Simulation summary

* IGZO (space group P2/m), nearest-neighbor Vac_O–Al_Ga pair, Ga and Zn ordered in rows, charge +2, on the O site with 1 Ga at 1.94 Å and 3 In at 2.21 to 2.23 Å, atom: In with 5 O at 2.10 to 2.20 Å, 2.4 Å from the defect: PBEsol ΔSCF on r²SCAN geometries (remark: such values missed their lab check, which had only other elements) core-level In 3d binding-energy shift (relative to the same site in the perfect crystal) 0.90 eV, core-level In 3d binding-energy shift (relative to the mean over In's sites in the perfect crystal) 0.92 eV